Relaxed structures from a DFT study of the aqueous cleavage of the In-O bond of InCl2(H2O)-OIn(OH)2(H2O) (a cluster model of In2O3) by HF; 3 further explicit waters

They can include metastable forms and fragments. Learned potentials proposed many of the starting structures.

The reactants' complex (2 Cl, 1 F, 13 H, 2 In and 8 O atoms, singlet), relaxed in B3LYP-D4 in a continuum of water:
26
pbc="F F F"
O 2.36 1.037 -1.089
In 1.662 -0.754 -0.2
O 0.46 -1.095 -2.014
O 3.328 -1.92 0.083
O 0.659 0.36 1.33
In -0.76 1.887 0.968
O 0.954 2.854 -0.069
Cl -2.206 2.165 -0.974
Cl -1.033 3.58 2.654
F -1.984 -1.838 0.945
O 0.445 -2.457 0.64
O -2.187 0.447 1.942
O -2.091 -1.083 -1.543
H 0.702 3.502 -0.747
H -0.547 -1.094 -1.856
H 3.296 1.173 -0.878
H 4.104 -1.452 -0.261
H 0.633 -0.426 -2.697
H 1.573 2.141 -0.531
H 0.371 -0.217 2.055
H -0.537 -2.236 0.769
H 0.48 -3.264 0.102
H -3.119 0.717 1.908
H -2.132 -0.494 1.546
H -2.126 -1.4 -0.599
H -2.304 -0.133 -1.485

The products' complex (2 Cl, 1 F, 13 H, 2 In and 8 O atoms, singlet), relaxed in B3LYP-D4 in a continuum of water:
26
pbc="F F F"
O 2.721 0.224 0.44
In 1.268 -1.448 -0.023
O 0.633 -0.175 -1.685
O 2.587 -2.87 -0.659
O 0.397 -1.135 1.825
In -2.59 0.727 -0.181
O -0.804 1.703 -0.745
Cl -3.465 0.607 -2.497
Cl -4.388 1.955 0.891
F -2.63 -1.356 -0.029
O -0.523 -2.736 -0.472
O -1.595 0.476 1.831
O 1.182 2.292 0.949
H 3.314 0.431 -0.301
H 0.079 -0.655 -2.322
H 2.196 1.068 0.626
H 3.489 -2.515 -0.616
H 0.059 0.619 -1.35
H -0.974 2.36 -1.438
H 1.052 -0.771 2.44
H -1.374 -2.221 -0.325
H -0.552 -3.054 -1.389
H -0.787 -0.159 1.818
H -1.259 1.322 2.165
H 0.413 2.153 0.329
H 1.552 3.157 0.716

An intermediate (2 Cl, 1 F, 13 H, 2 In and 8 O atoms, singlet), relaxed in B3LYP-D4 in a continuum of water:
26
pbc="F F F"
O -2.59 -0.708 0.037
In -0.915 -0.673 1.593
O -1.791 -1.991 2.881
O -0.951 1.411 1.54
O 0.336 -1.211 -0.028
In 1.976 0.007 -0.77
O 0.945 -0.527 2.91
Cl 3.406 -2.003 -1.02
Cl 3.445 1.67 -1.857
F 2.594 0.443 1.213
O 0.438 1.696 -0.568
O 0.935 -0.424 -2.795
O -1.522 0.556 -2.098
H -3.398 -0.255 0.328
H -2.629 -2.299 2.503
H -2.291 -0.235 -0.789
H -0.517 1.772 2.327
H 1.665 -0.164 2.308
H 1.263 -1.388 3.227
H 0.603 -2.143 0.004
H 0.816 2.582 -0.683
H -0.086 1.688 0.324
H -0.012 -0.144 -2.735
H 1.31 0.065 -3.546
H -0.947 1.197 -1.618
H -2.083 1.082 -2.688

An intermediate (2 Cl, 1 F, 13 H, 2 In and 8 O atoms, singlet), relaxed in B3LYP-D4 in a continuum of water:
26
pbc="F F F"
O 1.227 0.208 2.145
In -0.761 -0.33 1.184
O -0.919 1.698 0.68
O -0.866 -2.234 1.996
O 0.176 -0.829 -0.707
In 1.836 0.168 -1.667
O -2.915 -0.609 0.32
Cl 2.956 -2.025 -2.044
Cl 3.356 1.577 -3.019
F 2.79 0.593 0.183
O 0.55 1.988 -1.369
O 0.516 -0.089 -3.587
O -1.82 0.263 3.182
H 1.574 -0.518 2.686
H -1.837 1.933 0.48
H 1.903 0.359 1.411
H -0.46 -2.861 1.379
H -3.014 -0.267 -0.584
H -3.171 -1.545 0.27
H 0.293 -1.789 -0.779
H 1.066 2.803 -1.268
H -0.062 1.916 -0.535
H 0.989 -0.43 -4.365
H -0.204 -0.722 -3.427
H -1.679 -0.379 3.897
H -1.523 1.117 3.537

The products' complex (2 Cl, 1 F, 13 H, 2 In and 8 O atoms, singlet), relaxed in B3LYP-D4 in a continuum of water:
26
pbc="F F F"
O -0.893 -1.113 3.434
In -1.644 -1.02 1.23
O -1.296 1.032 1.152
O -3.406 -1.802 1.933
O 0.054 -2.126 0.748
In 1.479 0.594 -1.922
O -2.269 -0.996 -0.954
Cl 3.156 -0.9 -2.947
Cl 1.138 2.16 -3.807
F -0.187 -0.619 -2.353
O 0.211 1.934 -0.673
O 1.774 -0.391 0.057
O 3.203 1.908 -1.069
H 0.015 -0.788 3.551
H -0.997 1.363 2.013
H -1.432 -0.597 4.056
H -4.022 -1.917 1.193
H -1.466 -0.817 -1.536
H -2.917 -0.303 -1.159
H 1.092 -1.129 0.309
H -0.394 1.539 0.073
H -0.35 2.522 -1.202
H 3.769 2.323 -1.742
H 2.655 -0.784 0.151
H -0.132 -2.715 0.001
H 2.858 2.644 -0.535

The reactants' complex (2 Cl, 1 F, 13 H, 2 In and 8 O atoms, singlet), relaxed in B3LYP-D4 in a continuum of water:
26
pbc="F F F"
O 0.863 0.602 -1.639
In 1.636 -0.535 -0.073
O 0.515 -2.393 0.219
O 3.426 -0.42 0.918
O 0.277 0.374 1.313
In -1.486 1.555 0.883
O -2.58 -0.168 1.907
Cl -3.543 2.731 0.214
Cl -1.052 2.869 2.937
F -1.943 -2.054 0.303
O -1.689 0.217 -0.962
O -0.102 2.748 -0.483
O 2.804 -1.865 -1.58
H -2.398 -0.998 1.363
H 0.702 -3.087 -0.433
H 1.341 0.492 -2.474
H 3.311 0.118 1.716
H -0.508 -2.28 0.259
H -3.545 -0.071 1.943
H 0.727 0.706 2.105
H -1.799 -0.717 -0.635
H -0.811 0.247 -1.429
H 0.364 2.058 -1.051
H -0.551 3.352 -1.095
H 3.685 -1.512 -1.789
H 2.359 -1.971 -2.437
